Task: estimate the RPBE result for a near-interface Ge dangling bond backed by three Ge, HfO₂ on Ge(001) (0.7 Å into the Ge from interface 2, the lower (001) face of Ge against HfO2, total charge 0, reaction: among the atoms of Ge• + HCl, a step that breaks Ge-Ge, Hf-O and O-H and forms Ge-H and Hf-Cl) (remark: one path at one site in one model; the start was held apart, and is no minimum; not checked against measurements).
Answer: energy of the initial state relative to the neutral dangling bond alone and HCl in the gas -0.56 eV

Q: What does r²SCAN give for a Ge dangling bond (backed by two Si and one Ge) near the interface of SiO2 on relaxed Si0.5Ge0.5(001) (0.5 Å into the Si0.5Ge0.5 from interface 2, total charge 0, reaction: Ge• + HCl → Ge-Cl + H) (remark: one path at one site in one model; the released atom ends up bonded, not free; not checked against measurements)?
A: The energy of the initial state relative to the neutral dangling bond alone and HCl in the gas is 0.57 eV and the energy of the final state relative to the neutral dangling bond alone and HCl in the gas is -0.13 eV.